DFT results

trigonal YPd2As2 (P-3m1, no. 164) / optB88-vdW / ΔHf: -0.73 eV per atom
tetragonal In5P3Sb2 (I-4m2, no. 119) / PET-OMat-S (machine-learned potential) / ΔHf: -0.15 eV per atom
cubic Mg3GeN (Pm-3m, no. 221) / WC / ΔHf: -0.58 eV per atom
monoclinic In3AlP3Bi (Cm, no. 8) / PBEsol / ΔHf: -0.14 eV per atom
rhombohedral CaPdCu2 (R3m, no. 160) / r2SCAN+rVV10 / ΔHf: -0.23 eV per atom
monoclinic Cs2KTlF4 (Cm, no. 8) / LDA / ΔHf: -2.56 eV per atom
tetragonal TiZn2Si (P4/mmm, no. 123) / SOGGA / ΔHf: -0.41 eV per atom
tetragonal Tl2MgGeS4 (I-42m, no. 121) / HSE06 / ΔHf: -0.70 eV per atom
tetragonal Sr2IrH5 (I4mm, no. 107) / LDA (remark: doubtful: it includes the strain energy of another functional's geometry) / ΔHf: -0.74 eV per atom
orthorhombic AgPdSn (Amm2, no. 38) / PET-OMat-S (machine-learned potential) / ΔHf: -0.22 eV per atom
Nb2CSb (R-3m) / PBEsol / ΔHf: -0.47 eV per atom
PdPt5Ge3 (Amm2) / LDA / ΔHf: -0.42 eV per atom